{"formula": "Br-substituted H/4H-SiC(0001) (one H atop each outermost Si, 1.0 H per nm² replaced)", "case": "0.98 nm² cell", "xc": "r2SCAN+rVV10", "remark": "from a provisional projection; on the hexagonally stacked one of this polytype's two terraces", "mean ICOHP in the starting surface of the silicon–carbon back bonds that remain intact, surface Si subsequently bonded to 1 added Br [eV]": -7.02, "final-state average ICOHP of the unbroken back bonds to C of surface Si atoms having 1 added Br neighbours [eV]": -7.20}